Simulation summary

Calculations on defect pyrochlore NaTaO3 with r2SCAN, of the electrons alone, at long wavelengths yield a refraction index of 1.989 and a refractive index anisotropy (Δn) of 0.000.
Calculations on Sr2ZnTeO6 (C2/m) with r2SCAN, of the electrons alone, at long wavelengths yield a refraction index of 1.981 and a refractive index anisotropy (Δn) of 0.013.
With r2SCAN, of the electrons alone, at long wavelengths, we obtain for NaCaBO3 (P213) a refraction index of 1.537 and a refractive index anisotropy (Δn) of 0.000.
Calculations on K3Y(BO3)2 (Pnnm, No. 58) with r2SCAN, of the electrons alone, at long wavelengths yield a refraction index of 1.643 and a refractive index anisotropy (Δn) of 0.077.
Calculations on Li5ReN4 (Pmmn, No. 59) with r2SCAN, of the electrons alone, at long wavelengths yield a refraction index of 2.026 and a refractive index anisotropy (Δn) of 0.117.
With r2SCAN, of the electrons alone, at long wavelengths, we obtain for CsGaSiO4 (Pna2_1, No. 33) a refraction index of 1.624 and a refractive index anisotropy (Δn) of 0.011.
With r2SCAN, of the electrons alone, at long wavelengths, we obtain for RbIn(OH)4 (C2) a refraction index of 1.653 and a refractive index anisotropy (Δn) of 0.017.
Calculations on ZnPtS2 (P42/mmc) with r2SCAN, of the electrons alone, at long wavelengths yield a refraction index of 2.881 and a refractive index anisotropy (Δn) of 0.101.
With r2SCAN, of the electrons alone, at long wavelengths, we obtain for ScP2O6F (I-42d, No. 122) a refraction index of 1.599 and a refractive index anisotropy (Δn) of 0.039.
Calculations on RbCuO (Cmcm, No. 63) with r2SCAN, of the electrons alone, at long wavelengths yield a refraction index of 1.916 and a refractive index anisotropy (Δn) of 0.616.
Calculations on LiCa4(BO3)3 (Cc) with r2SCAN, of the electrons alone, at long wavelengths yield a refraction index of 1.705 and a refractive index anisotropy (Δn) of 0.037.
Calculations on K2SnAs2S6 (P-3, No. 147) with r2SCAN, of the electrons alone yield a refraction index of 2.365 and a refractive index anisotropy (Δn) of 0.647.